Computed values

With hybrid DFT (HSE06), we obtain for Pd_{Zn} in cubic TeZn (remark: spin-orbit coupling matters here, and is left out; less sure for a partly filled d or f shell; a charge may not be stable) a trap level Et − Ev (+1/0) of 0.05 eV and a trap depth Ec − Et (+1/0) of 2.27 eV.

With hybrid DFT (HSE06), we obtain for Zr_{Al} in ordered Ga₀.₅Al₀.₅Sb in P-4m2 (chemically ordered alloy) (remark: spin-orbit coupling matters here, and is left out; less sure for a partly filled d or f shell; this method missed its lab check) a trap level Et − Ev (+1/0) of 0.58 eV and a trap depth Ec − Et (+1/0) of 0.51 eV.

Calculations on the Sc_{Si}–V_{Si} complex in 4H-CSi (hk configuration on Si sites, total magnetic moment 3 μ_B for q = -2 and 2 μ_B for q = -3) with DD-r2SCAN (remark: the same atoms are lower as another defect; the spin is unsure; the pair isn't bound at some charges) yield a trap level Et − Ev (−2/−3) of 2.80 eV and a trap depth Ec − Et (−2/−3) of 0.70 eV.

Calculations on the Al_{C}–N_{C} complex in C in Fd-3m (lowest-energy structure taken separately for each charge) with DD-r2SCAN yield a trap level Et − Ev (+1/0) of 0.14 eV, a pressure coefficient of ε(+1/0) − EV of 0 meV/GPa and a pressure coefficient of the energy separation from the (+1/0) level up to the CBM of 6 meV/GPa.

With hybrid DFT (HSE06), we obtain for Ta_{Al} in wurtzite AlN (net spin moment: 0 μB for charge +2, 1 μB for charge +1) a trap level Et − Ev (+2/+1) of 3.35 eV and a trap depth Ec − Et (+2/+1) of 2.25 eV.

Calculations on Ge_{Mo} in 2H-MoTe₂ with r2SCAN+rVV10 with HSE06 band edges (remark: not converged with the cell's size; a charge may not be stable) yield a trap level Et − Ev (+1/0) of 0.30 eV and a trap depth Ec − Et (+1/0) of 0.89 eV.

Calculations on the Zn_{Cu}–Zn_{Cu} complex in Cu₂O in Pn-3m (lowest-energy structure taken separately for each charge) with hybrid DFT (HSE06) (remark: not checked against measurements) yield a trap level Et − Ev (+1/0) of 0.80 eV, a pressure coefficient of ε(+1/0) − EV of -2 meV/GPa and a pressure coefficient of the energy separation from the (+1/0) level up to the CBM of 26 meV/GPa.

With G0W0@r2SCAN + r2SCAN relaxation energies, we obtain for Asᵢ in zincblende GaP (remark: a lower state may be missing; the guest may have taken a host atom's site; not converged with the cell's size; not checked against measurements) a trap level Et − Ev (+1/0) of 0.75 eV.

With HSE06 on r2SCAN geometries, we obtain for an extra Ni atom in silicon-rich hydrogenated amorphous silicon nitride (SiN:H) with 13% H (mean over cells' lowest sites) (remark: not checked against measurements; the glass is a bond-switching model) a trap level Et − Ev (+2/+1) of 0.05 eV and a trap level Et − Ev (+1/0) of 1.12 eV.

With DD-RSH-CAM, we obtain for Agᵢ in rhombohedral AlLaO₃ (remark: a lower state may be missing; less sure for a partly filled d or f shell; r2SCAN misplaces the host's 4f levels; the host's gap may be too wide; this method missed its lab check) a trap level Et − Ev (+3/+2) of 1.42 eV, a trap depth Ec − Et (+3/+2) of 5.00 eV, a trap level Et − Ev (+2/+1) of 2.22 eV and a trap depth Ec − Et (+2/+1) of 4.20 eV.

Calculations on Asᵢ in ordered Mg₀.₇₅Cd₀.₂₅Te in P-43m (chemically ordered alloy) with r2SCAN+rVV10 with HSE06 band edges (remark: a lower state may be missing; the guest may have taken a host atom's site; spin-orbit coupling matters here, and is left out; an unsure finite-size correction; the host's gap may be too narrow) yield a trap level Et − Ev (+3/+1) of 0.45 eV and a trap depth Ec − Et (+3/+1) of 2.30 eV.

With r2SCAN+rVV10 with HSE06 band edges + a hydrogenic model with r2SCAN's band mass, we obtain for P on Pb's site in galena (PbS) in Fm-3m (remark: spin-orbit coupling matters here, and is left out; this method missed its lab check) a trap level Et − Ev (+1/0) of 0.80 eV and a trap depth Ec − Et (+1/0) of 0.00 eV.

Calculations on Na_{Sn} in ordered inverse spinel O₄SnZn₂ in P4₁22 with r2SCAN with HSE06 band edges (remark: a charge may not be stable; the host's gap may be too narrow; the carriers probably lie mostly on the host's atoms) yield a trap level Et − Ev (0/−1) of 1.63 eV, a trap depth Ec − Et (0/−1) of 1.64 eV, a trap level Et − Ev (−1/−2) of 1.73 eV and a trap depth Ec − Et (−1/−2) of 1.54 eV.

With hybrid DFT (HSE06), we obtain for the Si_{Hf}–V_{O} complex in ordered Hf₀.₅Zr₀.₅O₂ in Pc (O position, neighbour shell 2 Hf + 2 Zr averaging 2.19 Å, spin moment 1 μB at q = +1, 0 μB at q = 0, metastable at q = 0) (remark: one charge is never the lowest (negative U)) a trap level Et − Ev (+1/0) of 4.21 eV and a trap depth Ec − Et (+1/0) of 1.41 eV.

Calculations on the La_{Zr}–P_{Si} complex in O₄SiZr in I4₁/amd (lowest-energy structure taken separately for each charge) with HSEsol (remark: its two charges lie on unlike sites or axes; not checked against measurements) yield a trap level Et − Ev (0/−2) of 5.95 eV, a pressure coefficient of ε(0/-2) − EV of 21 meV/GPa and a pressure coefficient of the energy separation from the (0/-2) level up to the CBM of 4 meV/GPa.

Calculations on Pb_{Cd} in wurtzite CdSe with r2SCAN+rVV10 with HSE06 band edges (remark: spin-orbit coupling matters here, and is left out) yield a trap level Et − Ev (+1/0) of 0.65 eV and a trap depth Ec − Et (+1/0) of 0.93 eV.

Calculations on Re_{Hf} in monoclinic HfO₂ in P2₁/c with DD-RSH-CAM (remark: spin-orbit coupling matters here, and is left out; less sure for a partly filled d or f shell; an unsure finite-size correction) yield a trap level Et − Ev (−4/−5) of 6.02 eV and a trap depth Ec − Et (−4/−5) of 0.82 eV.

With hybrid DFT (HSE06), we obtain for the Se_{Si}–Sn_{Si} complex in diamond cubic Si in Fd-3m (net spin moment: 1 μB for charge +1, 0 μB for charge 0) a trap level Et − Ev (+1/0) of 0.95 eV and a trap depth Ec − Et (+1/0) of 0.19 eV.

Calculations on P_{Al} in ordered AlSb₀.₇₅As₀.₂₅ in P-43m (chemically ordered alloy) with hybrid DFT (HSE06) (remark: spin-orbit coupling matters here, and is left out) yield a trap level Et − Ev (+1/0) of 0.64 eV and a trap depth Ec − Et (+1/0) of 0.78 eV.

Calculations on the Ge_{Si}–Sn_{Si} complex in quartz (O₂Si) in P3₂21 (net spin moment: 0 μB for charge 0, 1 μB for charge -1) with HISS (remark: the same atoms are lower as another defect; this method missed its lab check) yield a trap level Et − Ev (0/−1) of 7.01 eV and a trap depth Ec − Et (0/−1) of 1.96 eV.

Calculations on an interstitial metal atom, Pt, in a-SiN:H with hydrogen concentration of 20 at.% (averaged over the lowest-energy site in each cell) with HSE06 on r2SCAN geometries (remark: not checked against measurements; the glass is a bond-switching model; charge or spin leaves the guest in some cells) yield a trap level Et − Ev (0/−1) of 3.78 eV.

Calculations on Nb_{Si} in zincblende Si₀.₅Ge₀.₅ (ordered alloy, lowest-energy configuration for each charge state) with hybrid DFT (HSE06) (remark: not checked against measurements) yield a trap level Et − Ev (0/−1) of 0.45 eV, a pressure coefficient of ε(0/-1) − EV of 4 meV/GPa and a pressure coefficient of the energy separation from the (0/-1) level up to the CBM of -22 meV/GPa.

With G0W0@r2SCAN + r2SCAN relaxation energies, we obtain for K_{Zr} in O₂Zr in Pca2₁ (remark: the host's gap may be too narrow; the carriers probably lie mostly on the host's atoms; not converged with the cell's size; not checked against measurements) a trap level Et − Ev (+1/0) of 1.29 eV.

With r2SCAN+rVV10 on r2SCAN geometries, we obtain for interstitial Co in H-free amorphous SiOC at 9% C (averaged over the lowest-energy site in each cell) (remark: not checked against measurements; the glass is a bond-switching model) a trap level Et − Ev (+2/+1) of 1.31 eV, a trap level Et − Ev (+1/0) of 2.37 eV and a trap level Et − Ev (0/−1) of 3.65 eV.